Computed values

Task: estimate the HSE result for the (010) Cd$_4$ZnSe$_2$Te$_3$ surface [Imm2, #44] (film thickness 8.8 Å).
Answer: ionization energy 5.8 eV

Q: What does HSE give for the (100) In$_3$PAs$_2$ surface [Imm2, #44] (film thickness 6.4 Å)?
A: The ionization energy is 5.4 eV.

Task: estimate the r²SCAN+D4 result for the (100) surface of Sr5N2Se2 [C2/m] (11.5 Å film).
Answer: ionization energy 3.3 eV

Task: estimate the GGA-PBEsol result for the (110) Y$_2$CuO$_4$ surface [Cmce, #64] (film thickness 9.8 Å).
Answer: ionization energy 5.0 eV

Q: What does DFT-LDA give for the (010) monoclinic scandium oxide fluoride surface [P2$_1$/c, #14] (film thickness 10.2 Å)?
A: The ionization energy is 4.1 eV.

Q: What does GGA-PBEsol give for the (11-20) InGaPSb surface [P3m1, #156] (film thickness 6.3 Å)?
A: The ionization energy is 4.9 eV.

Q: What does r²SCAN+D4 give for the (010) Cs$_2$Cd$_2$OSe$_2$ surface [C2/m, #12] (film thickness 4.3 Å)?
A: The ionization energy is 3.0 eV.

Q: What does GGA-PBEsol give for the (11-20) Cd$_2$HgSSe$_2$ surface [P3m1, #156] (film thickness 4.3 Å)?
A: The ionization energy is 5.6 eV.

Q: What does GGA-PBEsol give for the (100) surface of Sc3AuO6 [P-1] (6.4 Å film)?
A: The ionization energy is 5.9 eV.

Q: What does MS1 give for the (010) SnTiO$_3$ surface [P2$_1$/m, #11] (film thickness 3.7 Å)?
A: The ionization energy is 6.1 eV.

Task: estimate the DFT-LDA result for a sheet of Bi2In2Sb2Te9 [C2/m] (2 layers).
Answer: ionization energy 5.3 eV

Task: estimate the GGA-PBEsol result for the (010) Cs$_2$AgCl$_7$ surface [I4/mmm, #139] (film thickness 3.8 Å).
Answer: ionization energy 6.3 eV

Q: What does sX-LDA give for the (10-10) K$_2$Mg$_2$Si$_2$O$_7$ surface [P-31m, #162] (film thickness 4.4 Å)?
A: The ionization energy is 5.4 eV.

Q: What does HISS give for the (010) surface of Cd4HgS4Se [Imm2] (6.3 Å film)?
A: The ionization energy is 6.3 eV.

Q: What does GGA-PBEsol give for the (100) face of tetragonal BrCl5PtTl2 [I4mm] (slab thickness = 10.4 Å)?
A: The ionization energy is 6.7 eV.

Q: What does r²SCAN+D3(BJ) give for the (110) surface of K2GeF6 [Fm-3m] (8.7 Å film)?
A: The ionization energy is 9.1 eV.

Task: estimate the HSE result for a slab cut parallel to the (11-20) plane of lithium bromide (LiBr) (thickness ≈ 8 Å).
Answer: ionization energy 8.0 eV

Q: What does r²SCAN give for a slab cut parallel to the (11-20) plane of KZnP (≈10-Å-thick layer, indices in the ordered crystal's lattice basis)?
A: The ionization energy is 3.7 eV.

Task: estimate the HSE result for the (100) surface of BeAg2SnTe4 [I-42m] (12.1 Å film).
Answer: ionization energy 5.4 eV

Task: estimate the HSE12s result for the (100) surface of dirubidium chromium tetrachloride (Rb$_2$CrCl$_4$) [I4/mmm, #139] (film thickness 5.0 Å).
Answer: ionization energy 6.0 eV

Q: What does optPBE-vdW give for a 2D sheet of AgGaP$_2$Se$_6$ [P-31c, #163] (thickness of 2 layers)?
A: The ionization energy is 5.7 eV.

Q: What does HSE12s give for the (311) surface of dimagnesium silicide (Mg$_2$Si) [Fm-3m, #225] (film thickness 11.4 Å)?
A: The ionization energy is 3.8 eV.

Q: What does GGA-PBEsol give for the (001) surface of La2WN4 [Fddd] (16.4 Å film)?
A: The ionization energy is 5.1 eV.

Task: estimate the GGA-PBEsol result for a 2D sheet of CrPS$_3$Te.
Answer: ionization energy 5.5 eV